DFT results

[DFT (PBEsol)] Ba2AuCu (R3m): elastic constant C13 = 8.51 GPa, elastic constant C33 = 21.72 GPa, elastic constant C44 = 4.53 GPa, Poisson's ratio (Hill average) = 0.314, longitudinal speed of sound in a polycrystal = 2.225 km/s, transverse speed of sound in a polycrystal = 1.158 km/s
[r2SCAN meta-GGA] VNbO₄ (I4̄m2, no. 119): lattice constant a = 3.879 Å, lattice constant c = 9.675 Å